HSEsol predicts that YNi2Al (P63/mmc) (on the lattice of ScNi2Al) has a mean density of states in a window of roughly ±0.2 eV centred on EF of 0.415 states/eV per atom.

r2SCAN gives RbKCa2P2 (P4mm) (on the lattice of RbKCa2As2) (remark: without LO-TO splitting) a highest phonon wavenumber at q = 0 (without LO–TO splitting) of 237 cm^-1.

LDA gives AsMn₃Pt (P-4m2) a magnetic moment per atom of 0.00 μB per atom.

SCAN predicts that C₅Sn₄ (I4/m) has a mean density of states in a window of roughly ±0.2 eV centred on EF of 0.615 states/eV per atom.